| crystal | symmetry | case | theory | result |
|---|---|---|---|---|
| Co<sub>5</sub>Ni | P-62m, #189 | - | DFT (r2SCAN) | net magnetic moment 1.58 μB/atom |
| Hf<sub>3</sub>TiN<sub>5</sub> | P6<sub>3</sub>/mmc, #194 | - | DFT (r2SCAN) | formation energy -1.78 eV/atom |
| Pb2ZrTiO6 | P4mm | (110) surface | DFT (r2SCAN) | surface energy 0.94 J/m2 |
| V<sub>3</sub>Mn<sub>3</sub>Ga<sub>2</sub> | Pn-3m, #224 | - | DFT (r2SCAN) | bulk modulus 111 GPa |